At the hybrid DFT (HSE06) level, interstitial H near the interface of SiO2 on Si(110) (1.3 Å into the amorphous SiO2 from interface 1, bonded to 2 Si at charge +1, bonded to 1 Si at charge -1) (remark: one site in one model; its rebonding leaves an atom further out short of a bond; this method missed its lab check) shows a Fermi contact coupling of 29Si at the atom carrying the most spin, charge state 0 of -240.1 MHz. At the hybrid DFT (HSE06) level, O on C's site with added H near the interface of nitrided SiO2 on the polar faces of 4H-SiC (d = 3.3 Å into 4H-SiC, interface 1, 4H-SiC (0001) (Si face)/nitrided SiO$_{2}$) (remark: one site in one model; this method missed its lab check) shows a Fermi contact coupling of 29Si at the atom carrying the most spin, charge state 0 of -455.2 MHz.